Simulation summary

Task: estimate the DFT (r2SCAN) result for tetragonal La₂Ir₃PdAl₄ (P4̄m2).
Answer: lattice constant a 4.263 Å and lattice constant c 10.46 Å

Task: estimate the hybrid DFT (HSE06) result for a Se-for-Si substitution (SeSi) in cubic SiN₂ (Pa3̄) (on 1 of 16 sublattice sites).
Answer: lattice constant a 4.458 Å, mean distance from the doped site to its 6 nearest neighbours 2.054 Å and change in volume per atom 2.565 %

Task: estimate the DFT (r2SCAN) result for tetragonal CaZn₄Al₂ (I4/mmm).
Answer: lattice constant a 6.783 Å and lattice constant c 5.183 Å

Task: estimate the DFT (r2SCAN) result for Ti2SiN (P63/mmc).
Answer: lattice constant a 2.971 Å and lattice constant c 12.79 Å

Q: What does DFT (PBEsol) give for Re substituting for Sn in FeSn2 (I4/mcm) (1 in 16) (remark: not the ground state)?
A: The lattice constant a is 6.395 Å, the lattice constant c is 5.211 Å, the mean distance from the doped site to its 15 nearest neighbours is 3.066 Å and the change in volume per atom is -2.006 %.

Q: What does hybrid DFT (HSE06) give for Cd2SeS (Pmc21)?
A: The lattice constant a is 4.259 Å, the lattice constant b is 7.378 Å, the lattice constant c is 6.938 Å, the density is 5.117 g/cm³, the mean distance to the nearest neighbour is 2.580 Å and the mean distance from S to its 4 nearest neighbours is 2.560 Å.

Q: What does DFT (r2SCAN) give for monoclinic Sr₂IrAuIn₄ (Pm)?
A: The lattice constant a is 4.506 Å, the lattice constant b is 7.953 Å, the lattice constant c is 6.020 Å, the density is 8.494 g/cm³, the mean distance to the nearest neighbour is 2.876 Å and the mean distance from Sr to its 13 nearest neighbours is 3.483 Å.

Q: What does DFT (PBEsol) give for cubic potassium hexafluoroantimonate (KSbF₆) (Fm3̄m)?
A: The lattice constant a is 9.049 Å, the density is 2.464 g/cm³, the mean distance to the nearest neighbour is 1.995 Å and the shortest distance between two atoms is 1.906 Å.
When KSbF6 (cubic, Ia-3) is measured, the density is 3.457 g/cm³.

Task: estimate the DFT (r2SCAN) result for a Zn-for-In substitution (ZnIn) (next to 3 In and 6 La) in trigonal La₃Co₂In₄ (P3) (on 1 of 12 sublattice sites).
Answer: lattice constant a 7.940 Å, lattice constant c 3.905 Å, mean distance from the doped site to its 9 nearest neighbours 3.150 Å and change in volume per atom -0.992 %

Task: estimate the DFT (r2SCAN) result for orthorhombic Ru₃B (Cmcm).
Answer: lattice constant a 2.798 Å, lattice constant b 9.012 Å, lattice constant c 7.386 Å, density 11.20 g/cm³, mean distance to the nearest neighbour 2.157 Å and shortest distance between two atoms 2.155 Å

Q: What does DFT (r2SCAN) give for hexagonal ScNiAl (P6̄2m)?
A: The lattice constant a is 6.815 Å, the lattice constant c is 3.519 Å, the density is 4.599 g/cm³, the mean distance to the nearest neighbour is 2.566 Å and the shortest distance between two atoms is 2.437 Å.

Task: estimate the DFT (r2SCAN) result for triclinic Cu₂HfSe₃ (P1̄).
Answer: lattice constant a 3.855 Å, lattice constant b 6.841 Å and lattice constant c 9.765 Å

Q: What does DFT (r2SCAN) give for a P-for-Sb substitution (PSb) in trigonal GaAl₅As₅Sb (P3m1) (on 1 of 4 sublattice sites)?
A: The lattice constant a is 4.053 Å, the lattice constant c is 19.83 Å, the mean distance from the doped site to its 4 nearest neighbours is 2.388 Å and the change in volume per atom is -1.568 %.

Q: What does DFT (r2SCAN) give for a Sb-for-Ge substitution (SbGe) in monoclinic Sc₃GeTe₂ (C2/c) (on 1 of 6 sublattice sites)?
A: The lattice constant a is 7.156 Å, the lattice constant b is 12.25 Å, the lattice constant c is 7.070 Å, the mean distance from the doped site to its 6 nearest neighbours is 2.919 Å and the change in volume per atom is 1.094 %.

Task: estimate the DFT (r2SCAN) result for orthorhombic MgSe₂ (Pnnm).
Answer: lattice constant a 5.251 Å, lattice constant b 6.489 Å and lattice constant c 4.089 Å

Task: estimate the DFT (r2SCAN) result for S substituting for Br in Cs2OsCl5Br (I4mm) (1 in 4).
Answer: lattice constant a 7.358 Å, lattice constant c 10.40 Å, mean distance from the doped site to its nearest neighbour 2.180 Å and change in volume per atom -0.011 %